Computed values

According to r²SCAN, the (100) facet of tetragonal Ag₂CuInSe₄ (I4̄2m) (film 10.7 angstroms in thickness) has a work function of 5.65 eV.
According to GGA-PBEsol, the (001) surface of SrCa2Ir (Cmcm) (4.6 Å film) has a work function of 2.71 eV.
According to HSE, the (101) facet of tetragonal Ge₃Hf₄Mo (I4/mcm) (film 7.0 angstroms in thickness) has a work function of 3.66 eV.
At the HSE level, the (001) facet of orthorhombic MoV₁₁ (Immm) (film 6.3 angstroms in thickness) shows a work function of 5.01 eV.
At the HSEsol level, the (010) facet of orthorhombic Au₅Ta (Amm2) (film 7.0 angstroms in thickness) shows a work function of 4.88 eV.
At the GGA-PBEsol level, the (112̄0) facet of trigonal Bi₂NiPt (P3̄m1) (film 8.5 angstroms in thickness) shows a work function of 4.38 eV.
According to HSE, the (010) facet of monoclinic Co₂Ge₂La₂N (C2/m) (film 7.9 angstroms in thickness) has a work function of 3.79 eV.
At the LDA level, the (001) facet of orthorhombic Al₂Mo (Cmcm) (film 7.3 angstroms in thickness) shows a work function of 4.54 eV.
At the r²SCAN level, the (110) facet of tetragonal Co₃CuPt₄ (P4/mmm) (film 5.7 angstroms in thickness) shows a work function of 5.11 eV.
At the LDA level, the (001) facet of orthorhombic Ge₃Sc (Cmcm) (film 5.7 angstroms in thickness) shows a work function of 4.29 eV.
According to HSE, a (110) film of Ru3Ir2NiAl2 (about 8 Å thick (on the ordered crystal's own axes), with Cu for the outermost Al) has a work function of 4.95 eV.
According to r²SCAN, the (100) facet of orthorhombic Ni₅Ta (Cmmm) (film 3.6 angstroms in thickness) has a work function of 4.70 eV.
According to r2SCAN+SOC, the (101) facet of tetragonal Ca₄MgSr (P4/mmm) (film 11.6 angstroms in thickness) has a work function of 2.80 eV.
According to GGA-PBEsol, a (100) film of TaNb8 (about 10 Å thick) has a work function of 3.71 eV.
At the GGA-PBEsol level, a two-dimensional crystal of Mo₂NbSe₄Te₂ shows a work function of 5.06 eV.
At the LDA level, the (010) surface of Sc3AsTe (P21/m) (3.9 Å film) shows a work function of 3.49 eV.